harmonic transition-state theory on optB88-vdW//rev-vdW-DF2 gives the reaction HCOOH* → CHOH* + O* on Ir(111) precovered with 3.9 CO per nm² (1.03 nm² cell) (remark: the same calculation in rev-vdW-DF2 missed its lab check on clean surfaces' barriers) a log10 of the forward rate constant in s⁻¹ at 200 °C of 0.9, a log10 of the forward rate constant in s⁻¹ at 300 °C of 2.9, a log10 of the forward rate constant in s⁻¹ at 400 °C of 4.3, a base-10 logarithm of the per-site reverse rate constant in s⁻¹ at 300 °C and unit coverages of 5.8 and a log10 of the reactive sticking probability at 300 °C, assuming no blocking by the layer of -8.2.
harmonic transition-state theory on rev-vdW-DF2 gives the reaction Rh(CH2CHCH2)(CO)2* → Rh(CH2CHCH2)(CO)* + CO* on Rh(211) precovered with 7.5 CO per nm² (1.07 nm² cell) (remark: this method missed its lab check on clean surfaces' barriers; the layer rearranges into a higher form than its reference, and a lower one may exist; may be too fast, as any rise to the separated fragments isn't counted) a log10 of the forward rate constant in s⁻¹ at 200 °C of 7.7, a log10 of the forward rate constant in s⁻¹ at 300 °C of 8.6 and a log10 of the forward rate constant in s⁻¹ at 400 °C of 9.3.
harmonic transition-state theory on RPBE//rev-vdW-DF2 predicts that N₂H₄* → NH₂NH* + H* on Ru(0001) with 1.3 2,4-dimethylpentadienyl ligands per nm² preadsorbed (1.59 nm² cell, dmpd: 2,4-dimethylpentadienyl) has a log10 of the forward rate constant in s⁻¹ at 200 °C of 6.5, a log10 of the forward rate constant in s⁻¹ at 300 °C of 7.8, a log10 of the forward rate constant in s⁻¹ at 400 °C of 8.6 and a base-10 logarithm of the per-site reverse rate constant in s⁻¹ at 300 °C and unit coverages of 1.9.
harmonic transition-state theory on r2SCAN+rVV10//rev-vdW-DF2 predicts that splitting of chemisorbed CH₃C(CH₂)NH₂ into adsorbed CH₂C(CH₂)NH₂ and a hydrogen adatom on Al-terminated NiAl(100) (remark: the same calculation in rev-vdW-DF2 missed its lab check on barriers; a much lower path may exist) has a log10 of the forward rate constant in s⁻¹ at 200 °C of -0.4, a log10 of the forward rate constant in s⁻¹ at 300 °C of 2.0, a log10 of the forward rate constant in s⁻¹ at 400 °C of 3.7, a base-10 logarithm of the per-site reverse rate constant in s⁻¹ at 300 °C and unit coverages of 2.0 and a log10 γ at 300 °C, γ = reaction probability per gas-surface collision of 0.0.